{"formula": "amorphous indium gallium zinc oxide with an atomic ratio of In:Ga:Zn = 3:2:1", "case": "O atom (neighbours Ga at 1.85 Å (which has 4 O), In at 2.19 Å (6 O), In at 2.22 Å (4 O); 3.24 Å from the defect) at an O vacancy (charge 0; the missing O was bonded to 3 In and 1 Zn; nearest metals In at 1.9 Å, Zn at 1.9 Å, In at 2.1 Å, In at 3.2 Å and Zn at 3.5 Å)", "xc": "r²SCAN", "remark": "such values missed their lab check; a learned potential made the glass; it may ionize in a larger cell", "¹⁷O quadrupole coupling constant (C_Q) [MHz]": 4.86, "asymmetry parameter of the nuclear quadrupole interaction": 0.64}
{"formula": "non-crystalline In-Ga oxide of metal composition In:Ga = 2:1", "case": "O atom (bonded to 4 In at 2.07 to 2.31 Å), defect-free quenched configuration #5", "xc": "r²SCAN with semicore states", "remark": "such values missed their lab check; a learned potential made the glass", "¹⁷O quadrupole coupling constant (C_Q) [MHz]": 2.49}